Computed values

Q: What does HSEsol+SOC give for the (100) face of tetragonal Sn2HgBi2 (P4/mbm, no. 127) (12.9 Å thick film) (remark: doubtful: it includes the strain energy of another functional's geometry)?
A: The specific surface energy is 0.35 J m-2.

Q: What does PET-OMAD-S (machine-learned potential) give for a neutral Nb vacancy (15-fold site) in Nb3AlC (Cmcm) (30-atom cell, from the pure elements)?
A: The formation enthalpy is 3.68 eV.

Q: What does r2SCAN give for Si substituting for In in In2S3 (R-3c) (1 in 12)?
A: The theoretical maximum bandgap in the neighbourhood of the Fermi energy is 0.683 eV and the theoretical HOMO-LUMO gap is 0.000 eV.
When undoped In2S3 (I41/amd) is measured, the band gap is 2.1 eV.

Task: estimate the PET-OMat-S (machine-learned potential) result for substitutional Li on the Cu site (site 5 of 5) in monoclinic PtCu5 (Cm, no. 8) (1 in every 30 substituted).
Answer: substitutional energy -0.59 eV

Task: estimate the MGGAC result for substitutional Mo on the Zr site (next to 3 C and 3 N) in trigonal Zr2TiCN2 (P3m1, no. 156) (doped with 25% molybdenum).
Answer: DOS near E_F (about ±0.4 eV) 0.362 states/eV per atom

Q: What does vdW-DF3-opt2 give for D03 Cu3Al?
A: The DOS near E_F (about ±0.4 eV) is 0.266 states/eV per atom.

Q: What does MACE-MPA-0 (machine-learned potential) give for substitutional Fe on the Ni site (next to 8 Ni and 5 Si) in orthorhombic IrNi3Si2 (Pmc21, no. 26) (1 in every 12 substituted)?
A: The substitutional energy is 0.39 eV.

Task: estimate the SevenNet-l3i5 (machine-learned potential) result for Ti2WMn3 (P4/mmm).
Answer: C44 71.98 GPa and ν_VRH 0.388

Q: What does TASK give for the (110) surface of MoAs2 (C2/m) (6.1 Å film)?
A: The E_vac − E_F is 4.55 eV.

Q: What does GW (G0W0@r²SCAN) give for the (11-20) face of rhombohedral Ca2AsI (R-3m, no. 166) (4.3 Å thick film)?
A: The theoretical direct band gap is 3.169 eV.

Task: estimate the PBEsol result for the (110) face of tetragonal HfAuAg (P4/mmm, no. 123) (5.0 Å thick film).
Answer: DOS near E_F (about ±0.2 eV) 0.614 states/eV per atom

Q: What does r2SCAN give for neutral Cd on the Te site in trigonal Cd3S2Te (P3m1, no. 156) (24 atoms per supercell)?
A: The maximum site-projected spin moment is 0.000 μ_B.